Simulation summary

| Compound | Case | Theory | Lowest principal value of the elastic dipole (positive if it expands the crystal) (charge 0) [eV] | Middle principal value of the elastic dipole (positive if it expands the crystal) (charge 0) [eV] | Highest principal value of the elastic dipole (positive if it expands the crystal) (charge 0) [eV] |
|---|---|---|---|---|---|
| α-Ge | defect pair of an As substitutional and interstitial H, lowest-energy configuration for each charge state | HSE06 | 1.5 | 1.5 | 5.4 |